Calculated properties

| formula | symmetry | case | theory | remark | result | measured |
|---|---|---|---|---|---|---|
| tetragonal YMg4Sr3 | P4/mmm | neutral interstitial strontium, 32-atom supercell, referenced to the pure elements | PBEsol | - | formation energy E_f 2.4 eV | - |
| monoclinic V2KBr3Cl3 | Cm | - | SevenNet-0 (machine-learned potential) | - | polycrystalline transverse sound velocity 1.353 km s⁻¹; Debye temperature (elastic) 145.6 K | - |
| orthorhombic Al6Cu2CoIr3 | Pmm2 | - | PBEsol | - | lattice constant a 2.929 Å; unit-cell edge length b 4.201 Å; c-axis lattice parameter 12.62 Å | - |
| orthorhombic Al6Ni2CoRu3 | Amm2 | - | MS0 | doubtful | density of states within about 0.4 eV of the Fermi energy 0.371 states/eV per atom | - |
| L10 CoPt | P4/mmm | Cd substituting for Co, 1 in 16 | HSE06 | doubtful: it includes the strain energy of another functional's geometry | energy of substitution 0.0 eV | - |
| trigonal B3N2As | P3m1 | neutral boron-on-arsenic antisite (site 2 of 2), 48-atom supercell, referenced to the pure elements | PET-MAD-S 1.6 (machine-learned potential) | - | formation energy E_f -2.6 eV | - |
| Hf3Mn2Pd | P4/mmm | (110) surface, 9.0 Å film | HSEsol | - | theoretical electronic band gap 0.0 eV | - |
| tetragonal Ga2ZnPdSr | I-4m2 | - | PET-OMat-S (machine-learned potential) | - | G_Hill 17.79 GPa; isotropic Young's modulus in the Voigt–Reuss–Hill (VRH) scheme 48.64 GPa; C11 103.9 GPa; C12 29.22 GPa; C13 49.47 GPa; C33 85.97 GPa | - |
| tetragonal NiRh4 | I4/m | (100) slab, 8.8-Å-thick slab | HSE06 | - | workfunction 4.7 eV | - |
| Zr4CN | I41md | (110) surface, 8.1 Å film | optB88-vdW | - | workfunction 3.2 eV | - |
| tetragonal Zn2CdMg2Se5 | I-4m2 | - | PET-OMat-S (machine-learned potential) | - | C44 25.53 GPa; Poisson's ratio (Voigt–Reuss–Hill average) 0.324; vL (polycrystal) 4.109 km s⁻¹; polycrystalline transverse sound velocity 2.095 km s⁻¹; Debye temperature (elastic) 235.5 K | - |
| ε-iron | - | arsenic at a substitutional site, substitution level 1/36 | PBEsol | doubtful: it relaxed to a cell whose proportions differ from the given one's by over 8% | density of states within about 0.4 eV of the Fermi energy 1.213 states/eV per atom; near-EF spin polarization 0.84 %; total spin magnetic moment of the cell 4.212 Bohr magnetons; maximum local spin moment 1.019 Bohr magnetons | - |
| cubic Ag5La | F-43m | neutral silver vacancy (6-fold site), supercell of 24 atoms | r²SCAN | - | mean outward relaxation of the nearest neighbours around the defect -0.071 Å; greatest distance moved by any host atom 0.102 Å | - |
| Y3RhGa3Sn2 | - | (10-10) film, about 12 Å thick (on the ordered crystal's own axes), with Ge for the outermost Sn | r²SCAN | - | density of states within about 0.2 eV of the Fermi energy 0.327 states/eV per atom | - |
| Po | R-3m | (11-20) surface, 11.9 Å film | PBEsol | - | workfunction 4.5 eV | - |
| orthorhombic NiBaSi | Cmce | - | BEEF-vdW | doubtful: it includes the strain energy of another functional's geometry | E_f -0.5 eV atom⁻¹ | - |
| trigonal Sn3Ru8FeSc6 | P-31m | widely separated impurity pair | r²SCAN+rVV10 | doubtful: it includes the strain energy of another functional's geometry | defect pairing energy (negative when pairing is favourable) 0.073 eV | - |
| orthorhombic GaPd2GdSi2 | Cmmm | - | PBEsol | - | net spin moment 1.2 μB per atom | - |
| tetragonal Pd2Pt2Sr2P3 | I-4m2 | (100) slab, 6.3-Å-thick slab | HSE06 | - | density of states within about 0.2 eV of the Fermi energy 0.398 states/eV per atom | - |
| monoclinic Zn5BeS3Se3 | Cm | arsenic substituting for sulfur (site 2 of 3), substitution level 1/9 | r²SCAN | - | total spin magnetic moment of the cell 1 Bohr magnetons; maximum local spin moment 0.228 Bohr magnetons | - |
| PdPtGe | P3m1 | (11-20) surface, 4.1 Å film | v2-sregTM | - | workfunction 4.9 eV | - |
| tetragonal In3PtMg12 | P4/mmm | - | r²SCAN | - | density of states within about 0.4 eV of the Fermi energy 0.391 states/eV per atom | - |
| orthorhombic Ga2TeSe | Pnma | freestanding sheet, 1L | TASK | - | electron affinity (EA) 3.1 eV | - |
| triclinic WTa | P-1 | (100) slab, 10.5-Å-thick slab | LDA | doubtful: it includes the strain energy of another functional's geometry | surface energy per unit area 3.5 J/m^2 | - |
| ZnN6 | C2 | - | PET-OMat-S (machine-learned potential) | - | E_f 0.3 eV atom⁻¹ | ZnN6 (phase not stated): formation enthalpy = 52 kcal/mol, or 0.322 eV/atom (298.15 K) |
| orthorhombic IrW3Ta4 | Pmmm | niobium substituting for tantalum (next to 2 Ir and 6 W), substitution level 1/16 | HSE06 | - | density of states within about 0.4 eV of the Fermi energy 0.409 states/eV per atom | - |
| tetragonal In4CuMg | I4/mcm | - | mBEEF | - | density of states within about 0.4 eV of the Fermi energy 0.293 states/eV per atom | - |
| Mg2Cd3SeSTe3 | C2221 | - | r²SCAN | - | direction-averaged hole mass mh (harmonic mean) 0.396 m_0; ΔE_mix vs. I-4m2 Mg2Cd3Se2Te3 and I-4m2 Mg2Cd3S2Te3 0.401 meV/atom | - |
| monoclinic InSb3Se6 | P2_1/m | (010) slab, 6.1-Å-thick slab | HSEsol | doubtful | ionization energy 5.0 eV | - |
| PbFCl-type HoSF | - | (100) slab, 3.7-Å-thick slab | HSE12s | - | electron affinity (EA) 2.7 eV | - |
| AlTa4C3 MAX phase | - | oxygen substituting for carbon (site 2 of 2), dopant: O, 4.17% | HSE06 | - | density of states within about 0.4 eV of the Fermi energy 0.275 states/eV per atom | - |
| tetragonal Sc2La5Mg | I4mm | indium substituting for magnesium, substitution level 1/4 | SCAN+rVV10 | doubtful: it includes the strain energy of another functional's geometry | energy of substitution -1.1 eV | - |